Q: What does hybrid DFT (HSE06) give for an yttrium dopant on a hafnium site (YHf) in HZO in Pc (an ordered alloy) (remark: the host may rearrange around Y_Hf(+1))?
A: The (+1/0) thermodynamic transition level above the valence band edge is 0.47 eV and the donor ionization energy (+1/0) is 5.11 eV.